Simulation summary

non-crystalline In–Ga–Zn oxide with [In]:[Ga]:[Zn] = 1:1:4, O atom (bonded to 1 Ga and 3 Zn; 3.31 Å from the defect) at an O vacancy (charge +2; the missing O was bonded to 1 In and 3 Zn; nearest metals Zn at 2.4 Å, Zn at 2.4 Å, Zn at 2.4 Å, In at 2.6 Å and Zn at 3.1 Å)
functional: HSE06 on r²SCAN geometries
remark: such values missed their lab check; a learned potential made the glass; includes a lasting rearrangement of the glass; the sign means little, as η is near 1
quadrupole coupling C_Q of ¹⁷O: -1.47 MHz